hybrid DFT (HSE06) run on ZrPd2O6 [P-31m], +1% uniaxial strain along [1-100], other dimensions held finished: calculated band gap = 2.69 eV
hybrid DFT (HSE06) run on Mg2C3 [C2/m], +1.2% uniaxial strain along [001] (remark: without LO-TO splitting) finished: top zone-centre optical mode = 1744 cm^-1